Simulation summary

formula & case & theory & remark & segregation energy ΔE$_{seg}$ from a bulk Ru substitutional site (negative if bound) [eV] \\
\hline
Al solute at the Σ7(21$\bar{3}$0)[0001] STGB in hcp Ru & substitutional at a Ru site 1.1 Å from the GB plane, one solute per 0.61 nm² & r2SCAN meta-GGA & this method missed its lab check & -0.36 \\